formula  symmetry  method  computed Eg [eV]
K2CaPaSe4  P2/m  HSE06  2.21
silver tin telluride Ag14Sn2Te9  P-1, #2  r²SCAN+rVV10  0.51
radium strontium indium oxide RaSr2In6O12  P-6, #174  HSE06  3.35
I3Lu3Na2O12Te4  P2/c, #13  HSE06  3.06
calcium chromium germanide CaCr6Ge6  Amm2, #38  r2SCAN  0.00
potassium manganese fluoride K4Mn3F10  I4/mmm, #139  HSE06  4.97
Ba2CmWO6  C2/m, #12  HSE06  0.79
barium silver phosphide BaAgP  Cmcm, #63  r²SCAN+rVV10  0.32
CdCl2FRb  P4/mmm, #123  r²SCAN+rVV10  3.16
sodium lithium copper oxide Na2Li3CuO4  C2/m, #12  HSE06  2.58
sodium protactinium zirconium selenide Na3Pa2ZrSe6  C2/m, #12  r2SCAN  0.00
Pt-Zn-Ga compound Pt4Zn5Ga2  P2/m, #10  r2SCAN  0.00
Mn-Au-Sn compound MnAu6Sn  C2/m, #12  r2SCAN  0.00
CeO8PaSi2  I-4m2, #119  HSE06  1.21
Mo-Co-Ni compound MoCoNi14  Amm2, #38  r2SCAN  0.00
La2Ni15Cu2  R-3m  r2SCAN  0.00